Simulation summary

When orthorhombic NpSi (space group No. 63) is calculated with DFT-r2SCAN, the E_hull is 24 meV atom⁻¹. We ran r2SCAN+U+rVV10 on monoclinic MnNp₂I₈ (space group No. 12) and found that its E_hull is 20 meV atom⁻¹. When monoclinic Li₂NiAlO₄ (space group No. 10) is calculated with r2SCAN+U, the E_hull is 0.0 meV atom⁻¹. We ran DFT-r2SCAN on orthorhombic Y₃GaN (space group No. 63) and found that its E_hull is 39 meV atom⁻¹, its cohesive energy (E_coh) is 5.08 eV atom⁻¹, its DOS at the Fermi level is 0.37 per eV per atom and its γ_band is 4.35 mJ/(mol K²). We ran DFT-r2SCAN on Mg4In15Ga (space group P4/mmm) and found that its E_hull is 38 meV atom⁻¹. When cubic InMo₄S₈ (space group No. 216) is calculated with DFT-r2SCAN, the E_hull is 15 meV atom⁻¹. We ran DFT-r2SCAN on AuIn4 (space group Ccce) and found that its E_hull is 32 meV atom⁻¹. We ran DFT-r2SCAN on black sodalite (Na₄Al₃Si₃O₁₂) and found that its E_hull is 25 meV atom⁻¹ and its cohesive energy (E_coh) is 5.71 eV atom⁻¹.